When CH<sub>4</sub>(ads) → CH<sub>3</sub>(ads) + H(ads) on Al<sub>3</sub>Sc(111) with mixed Al/Sc termination is calculated with RPBE//rev-vdW-DF2 (remark: not checked against measurements), the Δ<sub>r</sub>E for separately adsorbed species is 0.32 eV.
We ran LAK on r2SCAN geometries on an O atom (bonded to 3 In and 1 Zn; 2.74 Å from the defect) at interstitial H (charge -1; as a hydroxyl; nearest metals Ga at 2.4 Å, Zn at 2.6 Å, In at 2.7 Å, Ga at 2.8 Å and In at 2.9 Å) in a-In–Ga–Zn–O with cation ratio In:Ga:Zn = 3:2:1 (remark: such values missed their lab check; a learned potential made the glass; it may ionize in a larger cell; metals trap two of the electrons, and in HSE06 such forms are almost never as stable as charge +1) and found that its ¹⁷O QCC (C_Q) is 1.27 MHz.
We ran r2SCAN on HSE06 geometries on a vacancy of Ga in wurtzite GaN (space group P63mc) (charge -2, spin 1/2, about Cs symmetry, nucleus: N with 4 Ga at 1.94 to 1.96 Å, 2.97 Å from the atom with the most spin, mean of 2 alike) (remark: in a test radical the isotropic part was over 25% off the all-electron value) and found that its isotropic hyperfine parameter A<sub>iso</sub> of ¹⁴N is 5.30 MHz and its b(¹⁴N) in A∥ = a + 2b is 2.15 MHz.
We ran DFT-r2SCAN on an O dangling bond (backed by one Si) near the interface of SiO2 on Si0.75Ge0.25(001) strained to Si (5.3 Å into the amorphous SiO2 from interface 1, total charge 0, reaction: O-H → bare O + H on a nearby anion) (remark: one path at one site in one model; only H's modes are counted; not checked against measurements) and found that its ZPE correction to E<sub>a</sub>,fwd with ordinary hydrogen (protium) is -0.088 eV, its zero-point energy correction to the forward activation energy, with deuterium is -0.062 eV, its ΔZPE‡_rev (H) is -0.092 eV, its zero-point shift of the backward barrier, ²H is -0.065 eV, its zero-point energy correction to the reaction energy, with hydrogen is 0.005 eV and its zero-point vibrational energy (ZPVE) correction to the energy of reaction, deuterium case is 0.003 eV.